formula & symmetry & method & theoretical largest E$_g$ near the Fermi energy [eV] & theoretical gap between the highest occupied and lowest unoccupied levels [eV] \\
\hline
Cd$_5$HgSe$_2$Te$_4$ & No. 156 & HSE06 hybrid DFT & 0.579 & 0.579 \\